{"compound": "Al3Ir", "space_group": "Pnma", "system": "substitutional Ge on the Al site (GeAl) (site 1 of 2), on 1 of 24 sublattice sites", "method": "DFT-PBEsol", "substitution energy E_sub [eV]": 0.7}
{"compound": "NiAs-type TiS", "system": "substitutional B on the S site (BS), on 1 of 18 sublattice sites", "method": "PET-MAD-S 1.6 (machine-learned potential)", "substitution energy E_sub [eV]": 2.5}